formula & symmetry & system & functional & remark & result \\
\hline
Ti2MoNi intermetallic & #225 & - & r²SCAN & - & computed energy band gap 0.0 eV \\
lead metaantimonate & #12 & - & HSE & - & formation energy -1.3 eV per atom \\
B3N2As & #156 & at 8 GPa & GGA-PBEsol & - & computed energy band gap 0.0 eV \\
ZrSi2C3 & #44 & -3% uniaxial strain along [010] & HLE17 & - & computed smallest valence-to-conduction band gap at the same k-point 1.141 eV \\
CsK4CuO2Se & #123 & -1.5% uniaxial strain along [001] & HISS & - & computed smallest valence-to-conduction band gap at the same k-point 3.162 eV \\
ordered K0.5Na0.5CaBr3 & #146 & - & HSE & - & lowest zone-center optical phonon frequency (negative if imaginary) 43.73 1/cm \\
CsRb2As & Fm-3m & - & PET-OMat-S (machine-learned potential) & - & arithmetic mean of the Voigt and Reuss shear moduli 5.32 GPa; modulus of elasticity (Hill average) 13.91 GPa; elastic stiffness c11 16.50 GPa; elastic stiffness c12 9.82 GPa; elastic stiffness c44 7.27 GPa; ν_VRH 0.307 \\
Ti5Ir & Cmmm & - & GGA-PBEsol & - & N(E) within ~0.2 eV of EF 1.654 states/eV per atom; arithmetic mean of the Voigt and Reuss shear moduli 50.97 GPa; modulus of elasticity (Hill average) 137.6 GPa; ν_VRH 0.350; longitudinal wave velocity of the polycrystalline aggregate 5.352 km/s; vt (polycrystal) 2.574 km/s \\
Ga2GeS & #166 & - & PET-OMat-S (machine-learned potential) & - & V/N 19 Å^3/atom \\
IrRh4Al5 & P4/m & - & r²SCAN & - & ab-plane electron-phonon resistivity at 300 K 5.312 μΩ cm; phonon resistivity ρph parallel to c at T = 300 K 5.437 μΩ cm; electron-phonon coupling constant λ 0.118; electron mean free path λ (300 K) 55.53 nm \\
ordered In0.5Al0.5P0.25Sb0.75 & #156 & - & r2SCAN+rVV10 & doubtful: it includes the strain energy of another functional's geometry & formation energy -0.2 eV per atom \\
Mn6SSe2Te3 & #6 & on the lattice of Mg6SSe2Te3 & BEEF-vdW & - & magnetic moment 2.5 Bohr magnetons per atom \\
BeZnS2 & R3m & +0.8% biaxial strain in the (0001) plane & PBEsol on HSE06 bands+SOC & - & one-third of the trace of the electron mobility tensor at 300 K 152.1 cm²/Vs; electron mobility at 300 K averaged over directions in the strained plane 144.6 cm²/Vs; out-of-plane component of the electron mobility μn under in-plane strain (300 K) 167.2 cm²/Vs; isotropically averaged hole mobility (T = 300 K) 61.12 cm²/Vs; 300 K average hole mobility in the plane of the applied strain 76.31 cm²/Vs; mobility of holes along the normal to the strained plane at T = 300 K 30.76 cm²/Vs \\
potassium platinum carbide (K2PtC2) & #164 & - & rMS-RPBEl & - & V/N 26 Å^3/atom \\
SrAu2Zn & R-3m & - & vdW-DF-cx & - & V/N 22 Å^3/atom \\
La3SbBiAs & #15 & at 2 GPa & r²SCAN & - & lowest zone-center optical phonon frequency (negative if imaginary) 66.26 1/cm \\